First-principles data

## magnetoplumbite-type calcium hexaaluminate, N at the O position (N_O)
the study of a defect (r²SCAN, against HSE06's band edges) results
formation energy of the defect with the Fermi level at mid-gap, under growth conditions that favour it: 0.61 eV

## InGa3Sb4 (space group P-43m), interstitial H
the study of a defect (r²SCAN+rVV10, against HSE06's band edges) results
formation energy of the defect with the Fermi level at mid-gap, under growth conditions that favour it: 1.90 eV

## B₂₄SbAs₂₃ (space group P31m), H at an interstitial site (Hᵢ)
the study of a defect (r²SCAN+rVV10, against HSE06's band edges) results
formation energy of the defect with the Fermi level at mid-gap, under growth conditions that favour it: 2.57 eV

## WMg₃O₆ (space group R3̄), Cl at an interstitial site (Clᵢ)
the study of a defect (r²SCAN, against HSE06's band edges) results
formation energy of the defect with the Fermi level at mid-gap, under growth conditions that favour it: 5.43 eV
formation energy of interstitial Cl at mid-gap, referenced to elemental Cl: 4.23 eV

## zircon (ZrSiO₄), P at the Si position (P_Si)
the study of a defect (r²SCAN, against HSE06's band edges, with one trapped carrier's self-interaction removed) results
formation energy of the defect with the Fermi level at mid-gap, under growth conditions that favour it: -0.80 eV

## Zr₂O₂SeS (space group P4/nmm), H at an interstitial site (Hᵢ)
the study of a defect (r²SCAN+rVV10, against HSE06's band edges) results
formation energy of the defect with the Fermi level at mid-gap, under growth conditions that favour it: 2.05 eV

## ordered Mg₀.₂₅Zn₀.₇₅Se (space group P4̄3m), H at an interstitial site (Hᵢ)
the study of a defect (r²SCAN, against HSE06's band edges) results
formation energy of the defect with the Fermi level at mid-gap, under growth conditions that favour it: 1.89 eV

## GaBe₂Si₂N₅ (space group C222₁), Na at an interstitial site (Naᵢ)
the study of a defect (r²SCAN, against HSE06's band edges) results
formation energy of the defect with the Fermi level at mid-gap, under growth conditions that favour it: 4.53 eV
formation energy of interstitial Na at mid-gap, referenced to elemental Na: 4.39 eV